r²SCAN+rVV10 predicts that an α-In2Se3-type monolayer of GaInSeTe2 (Te-Ga-Se-In-Te from the bottom) (the polar form is the one with its fourfold metal below, in a form with the polarity reversed, on its own relaxed lattice) (remark: not checked against measurements; the gap closes away from the polar form, so it's sensitive to the k-mesh) has an energy relative to the polar phase of 545.57 meV per 5-atom cell.
r²SCAN+rVV10 with HSE06 band edges predicts that Nb on Cd's site in wurtzite CdSe (P63mc) (in the growth that favours it most, with chemical potentials relative to the elements of -0.47 eV for Nb and 0 eV for Cd) (remark: an unsure finite-size correction; not checked against measurements) has a formation energy E_f of the defect with charge +3 for a Fermi level at the top of the valence band of -0.49 eV.
one-shot HSE06 on r²SCAN+rVV10 orbitals and geometries gives an unsupported (010) nanosheet comprising 6 cationic layers of orthorhombic Pca21-Hf0.5Zr0.5O2 (polar axis c, Hf and Zr in alternate planes, 2×1 cell, bare, doped with 2 La for Hf and 1 O vacancy per 53 Å² cell, dopants in the second cation layer) (remark: the same calculation in r2SCAN+rVV10 missed its lab check; includes a move of the O vacancy to the surface; the doped film is only metastable with the dopants in the middle) a relative energy of La at this site vs. the film center (negative if more stable here) of -0.055 eV per La.
r²SCAN on r²SCAN+rVV10 geometries predicts that 2H-MoSe2 (P63/mmc) with a substitutional Fe_Mo density of 6.7×10²⁰ cm⁻³ (4.17% of the Mo sublattice) (bulk layered crystal, periodic neutral dopants, undoped r2SCAN+rVV10 lattice, site symmetry mm2, no SOC) (remark: not checked against measurements; another form is close in energy, and other methods may prefer it; other states lie between the host-like edges) has a computed doping-induced band gap change between the host-like band edges of -0.037 eV.
BEEF-vdW on rescaled rev-vdW-DF2 geometries gives inward migration of atomic oxygen at the (10-10) surface of ruthenium (4.3 at./nm² of adsorbed O (3 per simulation cell), surface-to-subsurface migration of the weakest-bound atom between its most stable sites, final depth up to 2.15 Å, others as surface spectators) (remark: not checked against measurements; the saddle leads to a state with another adatom moved) a ZPE-uncorrected overall barrier of 3.20 eV.
r²SCAN+rVV10 gives the reaction NH3 → NH2* + H* (dissociative adsorption) on unpassivated Ti(0001) surface (A = 1.19 nm² per surface cell) (remark: this method missed its lab check on barriers; r2SCAN+rVV10's magnetism here may be an artefact) a transition-state energy relative to the adsorbed state of 0.47 eV, an energy of the transition state above the separated reactants of -0.53 eV and an activation energy for the back reaction of 2.02 eV.
r2SCAN meta-GGA predicts that P trapped at a vacancy of C in Ti2AlC (P63/mmc) (P next to 6 Ti) has a Bader charge on P of -1.66 e and a phosphorus atomic volume V from Bader partitioning of 18.3 Å^3.
r²SCAN on PBEsol geometries predicts that oxygen atoms inserted at random interstitial positions in cobalt monosilicide (CoSi) (P213) (concentration of 6.2 per 100 lattice sites, magnetic moments initialized parallel) (remark: this functional tends to overestimate metals' moments) has a mean absolute value of the on-site magnetic moments m_i of 0.11 μB and a largest local magnetic moment magnitude of 1.10 μB.